Simulation summary

formula; functional; remark; length of the breaking C-C bond at the TS [Å]; magnitude of the imaginary vibrational wavenumber at the saddle point, slab kept rigid [cm-1]; net Bader charge of the adsorbate at the transition state [e]; ZPE difference between transition state and initial state [eV]
surface dissociation step CHCHCHCHCHCH(ad) → 2 CHCHCH(ad) on iridium(100); rev-vdW-DF2; -; 1.84; 521; -0.56; -0.09
surface step CCCCC* → CCC* + C2* on aluminum/copper-terminated η2-CuAl(001), cell axes b < c < a; rev-vdW-DF2; the barrier may be far too high, as the path may not begin at the reactant's lowest pose; 2.11; 299; -3.94; -0.07
the reaction CHCCH(CH)O* → CHCHO* + CHC* on Rh(100); rev-vdW-DF2; -; 1.94; 609; -0.90; -0.08